Task: estimate the BEEF-vdW result for the neutral Ti vacancy (V(Ti)) (site 3 of 3) in Ti2SrO5 (C2, #5) (supercell size: 48 atoms) (remark: doubtful: the moment doesn't fit the electron count, so bands are partly filled on this k-mesh).
Answer: total magnetic moment per cell 0.986 μB and highest spin moment of any atom 0.589 μB

Q: What does PBEsol+D3(BJ) give for a P substitutional on O (P(O)) (site 2 of 3) in GeS2O8 (C2/m, #12) (1 out of 24)?
A: The total magnetic moment per cell is 1 μB and the highest spin moment of any atom is 0.351 μB.

Q: What does PBEsol give for a Pd substitutional on Ca (Pd(Ca)) in CaO (1 out of 16)?
A: The total magnetic moment per cell is 2 μB and the highest spin moment of any atom is 1.174 μB.

Task: estimate the PBEsol result for a Zn substitutional on vanadium (Zn(V)) in wolframite-type VInO4 (P2/c, #13) (1 out of 4).
Answer: total magnetic moment per cell 3 μB and highest spin moment of any atom 0.455 μB

Q: What does EV93 give for a neutral Mg-on-La antisite in MgLa2TiO6 (C2/m) (30-atom cell)?
A: The total magnetic moment per cell is 0.997 μB and the highest spin moment of any atom is 0.384 μB.

Task: estimate the PBEsol result for the neutral N vacancy (V(N)) (3-fold site) in SrN6 (Fddd, #70) (supercell size: 56 atoms) (remark: doubtful).
Answer: total magnetic moment per cell 1 μB and highest spin moment of any atom 0.148 μB

Task: estimate the r²SCAN+D3(BJ)-ATM result for a Cu substitutional on Cd (Cu(Cd)) in cadmoselite (CdSe) (1 out of 18).
Answer: total magnetic moment per cell 0.920 μB and highest spin moment of any atom 0.291 μB

Q: What does PBEsol give for a Na substitutional on Ca (Na(Ca)) in MgCaAsO4F (C2/c, #15) (1 out of 4)?
A: The total magnetic moment per cell is 0.996 μB and the highest spin moment of any atom is 0.166 μB.

Q: What does PBEsol give for a Nb substitutional on Se (Nb(Se)) in CuSeO4 (C2/c, #15) (1 out of 6)?
A: The total magnetic moment per cell is 5 μB and the highest spin moment of any atom is 0.606 μB.

Q: What does LDA give for neutral Co at an interstitial site (Co(i)) in rock-salt InN (Fm-3m, #225) (supercell size: 32 atoms)?
A: The total magnetic moment per cell is 1.016 μB and the highest spin moment of any atom is 0.815 μB.

Task: estimate the PBEsol+SOC result for La substituting for Gd in GdTaO4 (P2/c) (1 in 4) (remark: doubtful).
Answer: total magnetic moment per cell 20.86 μB, highest spin moment of any atom 6.744 μB and maximum absolute site-resolved orbital moment m_orb 0.015 μB

Q: What does MS1 give for a Cr substitutional on Re (Cr(Re)) (next to 3 Re, 1 S, 3 Se and 2 Te) in Re2SSe2Te (P-1, #2) (1 out of 12)?
A: The total magnetic moment per cell is 1 μB and the highest spin moment of any atom is 1.848 μB.

Q: What does BLYP give for a Ge substitutional on Nb (Ge(Nb)) in monoclinic NbInO4 (1 out of 4)?
A: The total magnetic moment per cell is 1 μB and the highest spin moment of any atom is 0.315 μB.

Q: What does r²SCAN give for Ru substituting for Sc (site 2 of 2) in Sc2S3 (Fddd) (1 in 16)?
A: The total magnetic moment per cell is 1 μB and the highest spin moment of any atom is 0.741 μB.

Task: estimate the PBEsol result for neutral Cl on the Pd site (Cl(Pd)) in PdK2F3Cl (Amm2, #38) (supercell size: 28 atoms).
Answer: total magnetic moment per cell 1 μB and highest spin moment of any atom 0.172 μB

Task: estimate the PBEsol result for N substituting for O (site 5 of 5) in MgZrTiO5 (Cmc21) (10% N).
Answer: total magnetic moment per cell 1 μB and highest spin moment of any atom 0.607 μB

Task: estimate the r²SCAN result for a Ge substitutional on As (Ge(As)) in ZrBaAs2O8 (P-3, #147) (1 out of 6).
Answer: total magnetic moment per cell 1 μB and highest spin moment of any atom 0.523 μB

Q: What does r²SCAN+SOC give for a Pb substitutional on Ru (Pb(Ru)) in Al2Ru (I4/mmm, #139) (11.1% Pb doping)?
A: The total magnetic moment per cell is 1.914 μB, the highest spin moment of any atom is 0.361 μB and the maximum absolute site-resolved orbital moment m_orb is 0.007 μB.

Task: estimate the LDA result for the neutral Li vacancy (V(Li)) in LiHSe (Cc, #9) (supercell size: 72 atoms) (remark: doubtful).
Answer: total magnetic moment per cell 0.102 μB and highest spin moment of any atom 0.020 μB

Task: estimate the r²SCAN+D3(BJ) result for a Sb substitutional on Se (Sb(Se)) (4-fold site) in Ag2ThRb2Se4 (C2/m, #12) (8.33% Sb doping).
Answer: total magnetic moment per cell 1 μB and highest spin moment of any atom 0.273 μB

Q: What does LDA give for a Ru substitutional on Co (Ru(Co)) (next to 10 Co and 2 Pd) in PdCo8 (I4/mmm, #139) (1 out of 24) (remark: doubtful)?
A: The total magnetic moment per cell is 36.57 μB.

Task: estimate the TASK result for a N substitutional on O (N(O)) (2-fold site) in YC3O6H3 (R3m, #160) (1 out of 12).
Answer: total magnetic moment per cell 1 μB and highest spin moment of any atom 0.655 μB

Q: What does LDA give for a neutral Ga vacancy (site 1 of 6) in Ga6P3As2Sb (Pm) (24-atom cell) (remark: doubtful: the moment doesn't fit the electron count, so bands are partly filled on this k-mesh)?
A: The total magnetic moment per cell is 0.694 μB and the highest spin moment of any atom is 0.198 μB.

Q: What does HSE06 give for an Au substitutional on Cu (Au(Cu)) in PbCuF6 (P-1, #2) (1 out of 4) (remark: doubtful: the run may have ended in a false, metastable or unconverged electronic or spin state)?
A: The total magnetic moment per cell is 1.999 μB.